First-principles data

According to PET-OMat-S (machine-learned potential), orthorhombic ZnTi2Ge3 (Amm2, no. 38) has a bulk modulus B_0 of 105 GPa. At the DFT-LDA level, a (010)-oriented surface of monoclinic Cd5S2SeTe2 (Cm, no. 8) (6.5 Å film) shows a VBM depth below vacuum of 5.7 eV. At the r2SCAN meta-GGA level, Ga substituting for Si in MgCu2SiTe4 (I-42m) (1 in 4) shows a unit cell dimension a of 6.118 angstrom, a lattice constant c of 11.93 angstrom, an avg. dopant–NN distance (4 neighbors) of 2.624 angstrom and a change in average atomic volume of 0.453 %. At the MACE-MPA-0 (machine-learned potential) level, a neutral W-on-Sn antisite defect (next to 5 S and 1 Se) in monoclinic Sn3WS5Se3 (Cm, no. 8) (24-atom cell, from the pure elements) shows a ΔE_f of -0.3 eV. At the r²SCAN+D3(BJ)-ATM level, a neutral Al vacancy (site 3 of 3) in InGa3Al3Sb7 (P1) (28-atom cell, from the pure elements) (remark: doubtful) shows a ΔE_f of 2.7 eV. At the SCAN+rVV10 level, Ta3V2S8 (C2/m) (remark: doubtful: it includes the strain energy of another functional's geometry) shows a ΔH_f of -1.2 eV atom⁻¹. At the GGA-PBEsol level, the (010) surface of AgHg2InS4 (Cm) (8.2 Å film) shows a conduction band minimum below the vacuum level of 4.5 eV. According to r²SCAN+SOC, orthorhombic InRh3 (Pmmn, no. 59) (remark: doubtful: it includes the strain energy of another functional's geometry) has a ΔH_f of -0.2 eV atom⁻¹. At the HSE06 hybrid DFT level, the (110) surface of TiTaMoAl (P4mm) (4.6 Å film) (remark: doubtful: it includes the strain energy of another functional's geometry) shows a surface energy γ of 2.4 J m-2. At the HSE06+D3(BJ) level, beta-TeI (C2/m) shows an electron effective mass of 0.32 m_0. According to GGA-PBEsol, orthorhombic TaTi2Si6 (C222, no. 21) has a bulk modulus B_0 of 169 GPa. At the r2SCAN meta-GGA level, an Ir substitutional on Co in tetragonal Pt3Co (I4/mmm, no. 139) (1 in 8) shows an energy of substitution of 0.5 eV. At the WC level, a (100)-oriented surface of orthorhombic AlZnLa (Imm2, no. 44) (9.2 Å film) shows a work function φ of 3.0 eV. At the r2SCAN meta-GGA level, tetragonal Al4Cu4Pd4Ti2ZrHf (I-42m, no. 121) shows a mass per unit volume of 8.003 g/cm³, a mean nearest-neighbor separation of 2.653 angstrom, a unit cell dimension a of 6.199 angstrom, a lattice constant c of 12.46 angstrom, a mean interatomic distance between hafnium and its 14 nearest neighbouring atoms of 2.886 angstrom and a mean interatomic distance between zirconium and its 14 nearest neighbouring atoms of 2.904 angstrom. At the r2SCAN meta-GGA level, a neutral Zn interstitial in Mg3Y3AgCuZn (P-6) (27-atom cell) shows a maximum host-atom displacement of 2.424 angstrom. At the r2SCAN meta-GGA level, a neutral La self-interstitial in hexagonal Sn6Ta6La (P6/mmm, no. 191) (26-atom cell) shows a DOS within ~0.4 eV of E_F of 0.414 states/eV per atom. At the r²SCAN+SOC level, a neutral Zr-on-Hf antisite defect (site 1 of 2) in tetragonal TiZr2Hf2N5 (I4mm, no. 107) (50-atom cell) shows a DOS within ~0.4 eV of E_F of 0.354 states/eV per atom. At the r²SCAN+rVV10 level, a Ge substitutional on Si (9-fold site) in hexagonal Pd6LaSi4 (P-6m2, no. 187) (1 in 12) shows a DOS within ~0.4 eV of E_F of 0.418 states/eV per atom. At the HSE06 hybrid DFT level, a (100)-oriented surface of orthorhombic Cu2LiKCl4 (I222, no. 23) (12.7 Å film) shows a conduction band minimum below the vacuum level of 2.5 eV. At the GGA-PBEsol level, neutral Kr in an interstitial position in trigonal IrRuSrO6 (P312, no. 149) (27-atom cell, from the pure elements) shows a ΔE_f of 4.2 eV. At the HSE06 hybrid DFT level, the (10-10) surface of Cs2SnCl6 (P-3m1) (18.7 Å film) shows a conduction band minimum below the vacuum level of 3.1 eV. According to GGA-PBEsol, a (110)-oriented surface of tetragonal Fe2NbTi3 (P4/mmm, no. 123) (6.2 Å film) has a work function φ of 4.3 eV. According to HSE06 hybrid DFT, monoclinic PtIrLa3 (C2/m, no. 12) (remark: doubtful: it includes the strain energy of another functional's geometry) has a ΔH_f of -0.9 eV atom⁻¹. According to r2SCAN meta-GGA, LaY3Te4 (Cmmm) has a unit cell dimension a of 8.862 angstrom, a lattice parameter b of 12.50 angstrom and a lattice constant c of 4.408 angstrom.